Compound, Space group, Theory, Remark, Top optical phonon [cm⁻¹]
Ag3NaCl2I2, "C2, No. 5", PBEsol, without LO-TO splitting, 223
GaMgSrGe2, "I-4m2, No. 119", r2SCAN, without LO-TO splitting, 259